Calculations on CPNBr2 in Pnma, #62 with r2SCAN+D4 yield an E_f of 0.10 eV per atom.